Computed values

Calculations on HfSi2O6 (C2/c) with r2SCAN yield a shear modulus of 62 GPa and a Young's modulus of 155 GPa.

Calculations on Ga7Hf8N8S2Cl4 (P-3) (wavelength: 633, thickness: 10) with r2SCAN+rVV10, from the optical spectrum yield a plasma energy of the free electrons of 5.08 eV.

Calculations on TiRh2Pt5BeSi (I4mm) with r2SCAN yield a formation energy of -0.73 eV per atom.

With Boltzmann equation in r2SCAN+rVV10, we obtain for K3V5O14 (P31m) a share of the lattice thermal conductivity that is tunnelling between modes at 300 K by the Boltzmann equation in r2SCAN of 53.72 %, a ratio of the best direction's lattice thermal conductivity to the worst's at 300 K by the Boltzmann equation in r2SCAN of 2.35, a lattice thermal conductivity in its worst direction at 300 K by the Boltzmann equation in r2SCAN of 0.62 W/(m K), a mean width of the phonons, as a share of their frequency, at 300 K by the Boltzmann equation in r2SCAN of 7.12 % and a mean lattice thermal conductivity in r2SCAN with dispersion forces at 300 K of 1.18 W/(m K).

Calculations on Pr2ZnNiO6 (P21/c) with r2SCAN yield a shear modulus of 69 GPa and a Young's modulus of 182 GPa.

With r2SCAN+U+rVV10, we obtain for V2O4F (Cm) a theoretical least direct gap of 0.61 eV.

With r2SCAN+rVV10, we obtain for K3La2AsS2 (R-3m) a magnetic moment of 0.00 μB per atom.

With r2SCAN, we obtain for perovskite KCuF3 (I4/mcm) a formation energy of -2.39 eV per atom.